First-principles data

KMgPCl6 (P312), +1.2% biaxial strain in the (10-10) plane; r2SCAN; lowest zone-center optical phonon frequency (negative if imaginary) 39.84 cm^-1; orientationally averaged electronic relative permittivity ε_r,∞ 3.066; static refractive index n(0) averaged over directions 1.751
SrMg5 (P6/mmm); PBEsol; volume 27.1 Å³/atom